r²SCAN run on amorphous InGaZnO4 (cooled at 270 K/ps), O atom (bonded to 1 In and 2 Ga at 1.90 to 2.17 Å), defect-free, quenched sample 5 (remark: such values missed their lab check; a learned potential made the glass) finished: ¹⁷O NMR quadrupolar coupling parameter C_Q = 3.56 MHz, quadrupole asymmetry parameter η = 0.69